Calculated properties

crystal & symmetry & case & functional & remark & result \\
\hline
YScAg4 & C2/m & +1% biaxial strain in the (010) plane & r²SCAN+SOC & - & electronic density of states near the Fermi level (within about 0.2 eV) 0.386 states/eV per atom; elastic strain energy 1.383 meV per atom; mean in-plane stress (negative in compression) 1.142 GPa \\
OsTa2 & P-3m1 & - & SCAN & - & electronic density of states near the Fermi level (within about 0.2 eV) 0.340 states/eV per atom \\
AgCu2Ta & I4/mmm & at the lattice parameters of TaRuCu2 & HSE06 hybrid DFT & - & electronic density of states near the Fermi level (within about 0.2 eV) 0.534 states/eV per atom; average band velocity magnitude at EF 4.444 10⁵ m/s \\
MnCo2Ga3 & P4/mmm & -3.6% biaxial strain in the (110) plane & HSE06 hybrid DFT & doubtful: the cell isn't fully relaxed & electronic density of states near the Fermi level (within about 0.2 eV) 0.379 states/eV per atom; spin polarisation in the vicinity of the Fermi level -32.55 %; maximum spin magnetic moment on a single atom 3.754 μ_B; elastic strain energy 70.80 meV per atom; mean in-plane stress (negative in compression) -12.57 GPa \\
Ag4AlY & F-43m & - & revTPSS & doubtful: the average over energy may be far from the value at the Fermi level itself, and can even change the other way & electronic density of states near the Fermi level (within about 0.2 eV) 0.184 states/eV per atom \\
AuCNiY2 & P4/mmm & - & r²SCAN+rVV10 & - & electronic density of states near the Fermi level (within about 0.2 eV) 0.606 states/eV per atom \\
Al2NiPt & P4/mmm & - & DFT (PBEsol) & - & electronic density of states near the Fermi level (within about 0.2 eV) 0.410 states/eV per atom; average band velocity magnitude at EF 6.767 10⁵ m/s \\
AlGa3La2Zn4 & C222 & - & DFT (PBEsol) & doubtful & electronic density of states near the Fermi level (within about 0.2 eV) 0.346 states/eV per atom \\
Mo3W5 & Pmm2 & - & HSE06 hybrid DFT & - & electronic density of states near the Fermi level (within about 0.2 eV) 0.315 states/eV per atom \\
CuMgTiZn & F-43m & under 20 GPa pressure & DFT (PBEsol) & - & electronic density of states near the Fermi level (within about 0.2 eV) 0.470 states/eV per atom; average band velocity magnitude at EF 4.496 10⁵ m/s \\
CuInSc2 & P4/mmm & - & r2SCAN meta-GGA & - & electronic density of states near the Fermi level (within about 0.2 eV) 0.658 states/eV per atom; average band velocity magnitude at EF 3.744 10⁵ m/s; direction-averaged Drude plasma frequency 4.037 eV; basal-plane Drude plasma energy ħω_p 4.265 eV; Drude plasma frequency for light polarized along c 3.537 eV; (ρλ)_avg over directions 13.78 10⁻¹⁶ Ω m² \\
CMgTi2 & R-3m & - & MS0 & - & electronic density of states near the Fermi level (within about 0.2 eV) 0.526 states/eV per atom; average band velocity magnitude at EF 3.034 10⁵ m/s \\
Ni4RhTa & F-43m & +1.5% equibiaxial strain in (001), other strain components zero & DFT (PBEsol) & - & electronic density of states near the Fermi level (within about 0.2 eV) 1.171 states/eV per atom; mean in-plane stress (negative in compression) 8.323 GPa \\
Ba & Im-3m & biaxially strained by +1.5% in the (001) plane & HSEsol & - & electronic density of states near the Fermi level (within about 0.2 eV) 1.071 states/eV per atom; average band velocity magnitude at EF 4.339 10⁵ m/s; elastic strain energy 1.085 meV per atom; mean in-plane stress (negative in compression) 0.173 GPa \\
NY3Zn & Pmmm & - & HSE06 hybrid DFT & - & electronic density of states near the Fermi level (within about 0.2 eV) 0.472 states/eV per atom; modulus of rigidity (Hill average) 25.41 GPa; modulus of elasticity (Hill average) 67.53 GPa; VRH Poisson's ratio 0.329; longitudinal sound speed in the polycrystalline material 4.359 km s⁻¹; vt (polycrystal) 2.201 km s⁻¹ \\
SrZn5 & F-43m & - & rMS-RPBEl & doubtful & electronic density of states near the Fermi level (within about 0.2 eV) 0.421 states/eV per atom \\
Pt2S3Te & P3m1 & - & rVV10 & - & electronic density of states near the Fermi level (within about 0.2 eV) 0.229 states/eV per atom \\
AlV5 & Cmmm & under 5 GPa pressure & HISS & - & electronic density of states near the Fermi level (within about 0.2 eV) 0.507 states/eV per atom \\
CaSbSn2 & P4/mmm & biaxially strained by -4.5% in the (001) plane & DFT (PBEsol) & - & electronic density of states near the Fermi level (within about 0.2 eV) 0.484 states/eV per atom; mean in-plane stress (negative in compression) -3.668 GPa \\
As4SbY5 & Immm & at the lattice parameters of Sc5SbAs4 & AM05 & - & electronic density of states near the Fermi level (within about 0.2 eV) 0.148 states/eV per atom \\
CN2TiV2 & I4mm & - & DFT-LDA & - & electronic density of states near the Fermi level (within about 0.2 eV) 0.551 states/eV per atom \\
MoNZr & P4/nmm & uniaxially strained by +1% along [110] & DFT-LDA & - & electronic density of states near the Fermi level (within about 0.2 eV) 0.431 states/eV per atom \\
AgCa3Mg2 & P4/mmm & - & HSEsol & - & electronic density of states near the Fermi level (within about 0.2 eV) 0.708 states/eV per atom \\
S2Se4Ti3 & P-3m1 & - & TM & - & electronic density of states near the Fermi level (within about 0.2 eV) 0.268 states/eV per atom \\
MAX-phase InNZr2 & - & biaxially strained by -1% in the (11-20) plane & DFT (PBEsol) & - & electronic density of states near the Fermi level (within about 0.2 eV) 0.407 states/eV per atom; elastic strain energy 2.900 meV per atom; mean in-plane stress (negative in compression) -2.795 GPa \\
AgCuNiTa & I-4m2 & at the lattice parameters of TaRhNiCu & r²SCAN-L & - & electronic density of states near the Fermi level (within about 0.2 eV) 0.837 states/eV per atom; average band velocity magnitude at EF 2.152 10⁵ m/s; spin polarisation in the vicinity of the Fermi level -8.65 %; maximum spin magnetic moment on a single atom 0.150 μ_B \\
TaW7 & P4/mmm & - & DFT-LDA & doubtful & electronic density of states near the Fermi level (within about 0.2 eV) 0.373 states/eV per atom \\
BaMgPd2 & R-3m & - & HSE06 hybrid DFT & - & electronic density of states near the Fermi level (within about 0.2 eV) 0.338 states/eV per atom; average band velocity magnitude at EF 6.784 10⁵ m/s; modulus of rigidity (Hill average) 19.92 GPa; modulus of elasticity (Hill average) 51.46 GPa; stiffness matrix element C11 77.16 GPa; stiffness matrix element C12 28.69 GPa \\
Y2AuCu & Amm2 & - & HSE06 hybrid DFT & - & electronic density of states near the Fermi level (within about 0.2 eV) 0.707 states/eV per atom; average band velocity magnitude at EF 3.621 10⁵ m/s \\
Ta5W & Cmmm & - & rev-vdW-DF2 & - & electronic density of states near the Fermi level (within about 0.2 eV) 1.137 states/eV per atom \\
ZrW2C & P63/mmc & - & optB88-vdW & - & electronic density of states near the Fermi level (within about 0.2 eV) 0.733 states/eV per atom \\
Sr2Al3Ge & R-3m & on the lattice of Sr2Al3Sn & DFT (PBEsol) & - & electronic density of states near the Fermi level (within about 0.2 eV) 0.457 states/eV per atom; direction-averaged Drude plasma frequency 4.594 eV; basal-plane Drude plasma energy ħω_p 4.624 eV; Drude plasma frequency for light polarized along c 4.533 eV; (ρλ)_avg over directions 15.15 10⁻¹⁶ Ω m²; ab-plane ρ × λ 15.34 10⁻¹⁶ Ω m² \\